DFT results

Formula; Symmetry; System; Method; Remark; Isotropic hyperfine interaction constant for the osmium-189 nucleus [MHz]
monoclinic zirconium dioxide; P21/c; osmium replacing zirconium (Os_Zr), charge -1, spin 1/2, about C1 symmetry, nucleus: Os with 6 O at 2.01 to 2.21 Å, part of the defect and with the most spin; DD-PBE0 on HSE06 geometries; "transition-metal guests' couplings missed their lab check; much of the isotropic part may be the PAW potential's error; the PAW potential made test molecules' isotropic parts too large; the orbital term is left out, and may be large; the isotropic part lacks core polarization"; -261